Simulation summary

Calculations on the recoil ejection of Cu from the surface of bare Cu(111) slab (kick along the outward normal to the Cu atom, which has 9 Cu-Cu bonds to the surface and is outermost, 0.66 nm² cell at 0 K) with r2SCAN molecular dynamics (remark: not checked against measurements) yield a residual outward E_k of escaped Cu (est., E_recoil = 6.863 eV) of 1.96 eV.